DFT results

At the r2SCAN level, RbSn2As3O12 (R-3) (remark: doubtful) shows a direction-averaged hole mass m_h (harmonic mean) of 4.837 m_0.